First-principles data

We ran HSE06+D3(BJ) on a near-interface hydrogen interstitial in a-HfO2/ML-WS2 (0.4 Å into monolayer WS2 from interface 2, bonded to 1 O in charge state +1 and to 1 Hf in charge state -1) (remark: one site in one model; this method missed its lab check) and found that its effective correlation energy U for defect charge q = 0 is -2.94 eV.
We ran DFT-r2SCAN on O interstitial near the a-Al2O3/β-Ga2O3(-201) interface (0.7 Å into the β-Ga2O3 from interface 1, bonded to 3 Ga at charge +1, bonded to 3 Ga at charge -2) (remark: one site in one model; the defect moves or rebonds away from this site; not converged with the cell's size; its depth differs with its charge; the same calculation in HSE06 missed its lab check) and found that its effective correlation energy U for defect charge q = -1 is -0.69 eV.
When substitutional N on an O site near the amorphous Al2O3/amorphous InGaZnO4 interface (mixed Ga/In/Zn coordination (2/1/1), 6.6 Å inside a-InGaZnO4 from interface 2) is calculated with DFT-r2SCAN (remark: one site in one model; includes a wider rearrangement of the stack; not converged with the cell's size; an unsure charge correction; its depth differs with its charge; the same calculation in HSE06 missed its lab check), the effective correlation energy U for defect charge q = +3 is -0.52 eV, the effective correlation energy U for defect charge q = +2 is -0.08 eV and the effective correlation energy U for defect charge q = +1 is -0.43 eV.
We ran HISS on interstitial N near the interface of SiO2 on Si3N4 (1.2 Å into the amorphous SiO2 from interface 1, bonded to 1 N at charge +3, bonded to 3 Si at charge -3) (remark: one site in one model; the defect moves or rebonds away from this site; its depth differs with its charge; the same calculation in HSE06 missed its lab check) and found that its effective correlation energy U for defect charge q = 0 is 1.05 eV.